- bare W(110), surface W atom (bonded to 10 W, and to C of the adsorbate; 0.1 Å above the adsorbate-free surface's top heavy atom) beside intact adsorbed 1,3-dimethylimidazol-2-ylidene, coverage 0.88 per nm²: r2SCAN on r2SCAN+rVV10 geometries Bader charge of W (ground state) 0.33 e, Bader charge of W (with the core hole, counting its charge) -0.28 e